First-principles data

Calculations on Ni3AgIn2Bi (space group Cm) with MACE-MPA-0 (machine-learned potential) yield a G$_{VRH}$ of 27.74 GPa, an E$_{Hill}$ of 74.42 GPa, a Voigt-Reuss-Hill Poisson ratio ν$_{VRH}$ of 0.341, a longitudinal sound velocity v$_l$ (polycrystalline) of 3.522 km s⁻¹, an isotropic aggregate V$_S$ of 1.729 km s⁻¹ and a Θ$_D$ (elastic) of 218.7 K.

Calculations on ordered ZrNBr$_{0.25}$Cl$_{0.25}$I$_{0.5}$ (space group Ama2) with PET-OMat-S+D3(BJ) (machine-learned potential) yield a G$_{VRH}$ of 26.86 GPa, an E$_{Hill}$ of 64.92 GPa, a max. Γ phonon freq. (computed cell) of 751.8 cm^-1, a total energy with respect to the Fmm2-ordered phase of -0.337 meV/atom and a Voigt-Reuss-Hill Poisson ratio ν$_{VRH}$ of 0.208.

With SevenNet-0 (machine-learned potential), we obtain for CsScMgF$_6$ (space group P312) a G$_{VRH}$ of 11.93 GPa, an E$_{Hill}$ of 31.30 GPa, a second-order elastic constant C$_{11}$ of 64.13 GPa, a second-order elastic constant C$_{12}$ of 32.40 GPa, a second-order elastic constant C$_{13}$ of 15.02 GPa and a second-order elastic constant C$_{33}$ of 27.70 GPa.

With SevenNet-l3i5+D3(BJ) (machine-learned potential), we obtain for MgHgZnTe$_3$ (space group Imm2) a G$_{VRH}$ of 13.35 GPa, an E$_{Hill}$ of 36.19 GPa, a Voigt-Reuss-Hill Poisson ratio ν$_{VRH}$ of 0.355, a longitudinal sound velocity v$_l$ (polycrystalline) of 3.202 km s⁻¹, an isotropic aggregate V$_S$ of 1.518 km s⁻¹ and a Θ$_D$ (elastic) of 159.9 K.

Calculations on V4Ga2GeC (space group P-3m1) with SevenNet-l3i5 (machine-learned potential) yield a G$_{VRH}$ of 43.99 GPa, an E$_{Hill}$ of 121.2 GPa, a second-order elastic constant C$_{11}$ of 204.9 GPa, a second-order elastic constant C$_{12}$ of 130.9 GPa, a second-order elastic constant C$_{13}$ of 141.4 GPa and a second-order elastic constant C$_{33}$ of 274.2 GPa.

With MACE-MPA-0 (machine-learned potential), we obtain for ZrTaV$_6$ (space group Amm2) (at the lattice parameters of ZrTaNb$_6$) (remark: doubtful: a control may not isolate what it is meant to, or may not be quite as described) a G$_{VRH}$ of 23.19 GPa and an E$_{Hill}$ of 61.73 GPa.

With EAM (force field), we obtain for Ti$_4$Fe (space group I4/m) a G$_{VRH}$ of 27.19 GPa, an E$_{Hill}$ of 75.75 GPa, a second-order elastic constant C$_{11}$ of 172.7 GPa, a second-order elastic constant C$_{12}$ of 63.30 GPa, a second-order elastic constant C$_{13}$ of 115.0 GPa and a second-order elastic constant C$_{33}$ of 132.7 GPa.

With MACE-MPA-0 (machine-learned potential), we obtain for ordered Ca$_3$Mo$_{0.5}$W$_{1.5}$O$_9$ (space group R3) a G$_{VRH}$ of 28.29 GPa, an E$_{Hill}$ of 75.19 GPa, a second-order elastic constant C$_{11}$ of 128.9 GPa, a second-order elastic constant C$_{12}$ of 61.64 GPa, a second-order elastic constant C$_{13}$ of 51.94 GPa and a second-order elastic constant C$_{33}$ of 87.41 GPa.

With PET-MAD-S 1.6 (machine-learned potential), we obtain for tantalum carbide (TaC) (space group P6$_3$/mmc) (initialized in the wurtzite phase) a G$_{VRH}$ of 107.7 GPa, an E$_{Hill}$ of 281.4 GPa, an energy difference ΔE vs. the rock salt (B1) structure of 105.3 meV/atom, a Voigt-Reuss-Hill Poisson ratio ν$_{VRH}$ of 0.307, a longitudinal sound velocity v$_l$ (polycrystalline) of 5.596 km s⁻¹ and an isotropic aggregate V$_S$ of 2.955 km s⁻¹. When TaC (Fm-3m) is measured, the shear modulus is 221 GPa and the Young's modulus is 538 GPa (polycrystal, 298 K, C/Ta 0.994, adjusted to zero porosity). When TaC (face centered cubic, Fm-3m) is measured, the Poisson's ratio is 0.24.

Calculations on ordered Hg$_{0.5}$Zn$_{0.5}$S (space group P6$_3$mc) (at the lattice parameters of HgZnSe$_2$) with DFT-PBEsol yield a G$_{VRH}$ of 21.57 GPa, an E$_{Hill}$ of 52.94 GPa, a second-order elastic constant C$_{11}$ of 58.91 GPa, a second-order elastic constant C$_{12}$ of 20.89 GPa, a second-order elastic constant C$_{13}$ of 13.41 GPa and a second-order elastic constant C$_{33}$ of 78.30 GPa.

Calculations on CuNi$_3$Au$_3$In$_3$ (space group P3m1) with SevenNet-l3i5 (machine-learned potential) yield a G$_{VRH}$ of 22.91 GPa, an E$_{Hill}$ of 63.94 GPa, a second-order elastic constant C$_{11}$ of 129.8 GPa, a second-order elastic constant C$_{12}$ of 95.75 GPa, a second-order elastic constant C$_{13}$ of 72.05 GPa and a second-order elastic constant C$_{33}$ of 183.0 GPa.

Calculations on NaAlSiO$_4$ (space group I$\bar{4}$) with DFT-PBEsol yield a G$_{VRH}$ of 33.55 GPa, an E$_{Hill}$ of 84.18 GPa, a second-order elastic constant C$_{11}$ of 107.3 GPa, a second-order elastic constant C$_{12}$ of 21.53 GPa and a second-order elastic constant C$_{13}$ of 42.57 GPa. Experiment gives NaAlSiO4 (nepheline, P63) a shear modulus of 31.2 GPa (natural mineral, Vishnevya Mts) and a Young's modulus of 70.1 GPa (natural mineral, Southeast Tuva).